Simulation summary

A C atom (in C4H13N2Si; bonded to 3 H and N; one of 4 alike) of reacted SiH(NMe2)3 (split into C4H13N2Si (on Hf and O) and C2H6N (on Hf)) on clean monoclinic HfO2(001) slab (surface coverage 0.95 nm⁻²) was studied in r²SCAN ΔSCF on r²SCAN+rVV10 geometries (remark: its lab check passed, but had no case like this; the surface is metastable, as it has a lower form; other products may be lower), where its core-level C 1s binding energy (from the vacuum level of the adsorbate-free surface, calibrated to one measured line) equals 291.31 eV.

Migration of the Br interstitial in Pt (Fm-3m) (highest TS for 3D diffusion, Br coordination: 8 Pt, off-lattice host Pt) was studied in r2SCAN (remark: run without spin, though r2SCAN would give the crystal moments), where its Bader charge of Br equals 0.12 e and its Bader volume of Br equals 13.3 Å³.

Within HSE06-D3(BJ), the band of the Si-O stretch of OH bonded to Si (mixed with the bend of OH bonded to Si; motion of the slab's own bonds; the lower in wavenumber of 2 such; one mode per cell) at the reacting site after the step O-HfCl3* + H2O2 → O-HfCl2(OOH)* + HCl (earlier: HfCl4 binds at O-H and loses Cl as HCl) on (101) surface of α-cristobalite SiO2 with 4.9 Q³ silanols/nm² (1.6 nm² surface cell) (remark: such values missed their lab check in r2SCAN+rVV10; the product may have lower forms) is found to have a harmonic wavenumber of 908 cm-1.

An O atom (bonded to 4 In; 2.98 Å from the defect) at an O vacancy holding two H (charge 0; as two H on metals; the missing O was bonded to 3 In; nearest metals In at 2.2 Å, In at 2.3 Å, In at 2.4 Å, In at 3.2 Å and In at 3.2 Å) in non-crystalline In2O3 was studied in LAK on r²SCAN geometries (remark: such values missed their lab check; a learned potential made the glass), where its quadrupole coupling C_Q of ¹⁷O equals 3.37 MHz.